Calculated properties

RhCo$_{4}$Al$_{7}$ in Pmmm by DFT (PBEsol) => density of states within about 0.4 eV of the Fermi level 0.646 states/eV per atom
Ge2Ga2Te5 in P-3m1 by DFT (LDA) (remark: doubtful: it includes the strain energy of another functional's geometry) => energy of formation -0.08 eV per atom
HfZr$_{3}$O$_{8}$ in Cmmm, at 2 GPa by DFT (PBEsol) => lattice constant a 7.131 Å, lattice constant b 10.09 Å, lattice constant c 3.566 Å, density 7.513 g/cm³, mean distance to the nearest neighbour 2.176 Å, shortest distance from Zr to its first shell of neighbours 2.182 Å
NbWMo$_{2}$S$_{8}$ in Pmm2, -3% uniaxial strain along [010] by DFT (r2SCAN) => density of states within about 0.4 eV of the Fermi level 0.225 states/eV per atom
Zr2Ga3Al3 in I-4m2 by PET-OMAD-S (machine-learned potential) => bulk modulus 97 GPa
Sc$_{2}$Ge$_{2}$Te$_{5}$ in P$\bar{3}$m1 by vdW-DF (remark: doubtful: it includes the strain energy of another functional's geometry) => energy of formation -0.72 eV per atom
Ni$_{3}$Cu in Cmmm by WC => density of states within about 0.2 eV of the Fermi level 1.318 states/eV per atom, mean Fermi velocity 2.321 10⁵ m/s, spin polarisation near the Fermi level -66.56 %, largest spin moment on one atom 0.502 μB
Ga$_{3}$AlN$_{4}$ in Pmc2$_{1}$, -1.5% uniaxial strain along [100] by DFT (PBE) => energy relative to the unstrained cell 2.434 meV/atom, uniaxial stress, positive in tension -4.442 GPa
LiCuS in P$\bar{4}$2m by DFT (r2SCAN) => volume 14.3 Å³ per atom
Ni$_{4}$TiSiO$_{8}$ in F$\bar{4}$3m, on the lattice of Ni4TiGeO8 by rigid-ion Morse (force field) => lowest optical phonon at the zone centre (negative if imaginary) 137.4 cm⁻¹
Al$_{2}$NP in R3m by DFT (PBEsol) => lattice constant a 3.446 Å, lattice constant c 17.44 Å, density 2.749 g/cm³, mean distance to the nearest neighbour 2.027 Å, shortest distance from N to its first shell of neighbours 1.901 Å, longest distance from N to its first shell of neighbours 2.054 Å
ZrNbMoN3 in P21/m, +1% uniaxial strain along [001] by MACE-MPA-0 (machine-learned potential) (remark: doubtful: it relaxed to a cell whose proportions differ from the given one's by over 8%) => volume 11.2 Å³ per atom
seifertite (silicon(IV) oxide) by PET-OMat-S (machine-learned potential) => bulk modulus 292 GPa [experiment: SiO2 (amorphous): bulk modulus 36 GPa]
CaMnSe3 in I4/m, +0.75% biaxial strain in the (110) plane by DFT (PBE) (remark: not the ground state) => mean in-plane stress, positive in tension 0.850 GPa
MgCo$_{2}$O$_{3}$ in P3m1 by rigid-ion Morse (force field) => volume 12.1 Å³ per atom
Ti$_{3}$Ni$_{3}$GeSi$_{2}$ in P$\bar{6}$2m, at 12 GPa by SevenNet-l3i5 (machine-learned potential) => volume 12.6 Å³ per atom
CuAu-I-type MnNi, at 9 GPa by DFT (PBE) (remark: doubtful: the run may have ended in a false, metastable or unconverged electronic or spin state) => density of states within about 0.4 eV of the Fermi level 0.924 states/eV per atom, largest spin moment on one atom 2.817 μB
titanium orthosilicate in F$\bar{4}$3m, +2.4% shear strain between [110] and [001] by PW91 (remark: doubtful) => mean electron mass 3.78 electron masses
ScHf$_{3}$Al$_{12}$ in P4mm, -2% uniaxial strain along [001] by DFT (PBE) => lattice constant a 4.026 Å, lattice constant c 16.84 Å, density 5.502 g/cm³, mean distance to the nearest neighbour 2.840 Å, shortest distance from Sc to its first shell of neighbours 2.837 Å, longest distance from Sc to its first shell of neighbours 2.986 Å
BiSbTe3 in C2/m by r2SCAN+D3(BJ) => energy of formation -0.14 eV per atom
Pt2P in Fm-3m by DFT (r2SCAN) => density of states within about 0.2 eV of the Fermi level 0.878 states/eV per atom, mean Fermi velocity 4.276 10⁵ m/s
NbMoAl$_{6}$ in P$\bar{6}$m2, at 2.5 GPa by DFT (PBEsol) => volume 15.0 Å³ per atom
CsRbPtI6 in F-43m, -2.4% biaxial strain in the (111) plane by HSE06@PBE => calculated band gap 1.09 eV
TiW in Pm$\bar{3}$m, -2.4% uniaxial strain along [111] by DFT (PBEsol) (remark: without LO-TO splitting) => top optical phonon 258 cm⁻¹
Li$_{3}$SbAs$_{2}$Cl$_{2}$ in Fmm2, at 3 GPa by RPBE (remark: doubtful) => density of states within about 0.2 eV of the Fermi level 0.141 states/eV per atom
SbNbC2 in P63mc by PET-MAD-S 1.6 (machine-learned potential) (remark: doubtful: it relaxed to a cell whose proportions differ from the given one's by over 8%; without LO-TO splitting) => top optical phonon 709 cm⁻¹
SiGe in Imm2 by hybrid DFT (HSE06) => calculated band gap 0.99 eV [experiment: Si0.5Ge0.5 (alloy, amorphous): optical gap 1.43 eV (film, hydrogenated a-Si,Ge:H, about 50 at.% Ge, magnetron sputtered, Tauc plot)]
tungsten(II) oxide in Pm$\bar{3}$m by MACE-MPA-0 (machine-learned potential) => shear modulus (Hill average) 37.35 GPa, Young's modulus (Hill average) 102.6 GPa, elastic constant C11 200.1 GPa, elastic constant C12 103.6 GPa, elastic constant C44 31.43 GPa, Poisson's ratio (Hill average) 0.374
CdSnO$_{2}$Se in P4/mmm by PET-OMat-S (machine-learned potential) (remark: without LO-TO splitting) => top optical phonon 711 cm⁻¹
KAu$_{2}$BN$_{2}$ in I4/mmm by DFT (PBEsol) => energy of formation 0.37 eV per atom
Al$_{3}$PAsSb in Imm2, on the lattice of Ga3PAsSb by DFT (PBEsol) => calculated band gap 0.96 eV
MgO in P42/mnm by HSE06@PBE => calculated smallest direct gap 5.234 eV [experiment: MgO (Fm-3m): band gap 7.8 eV (direct)]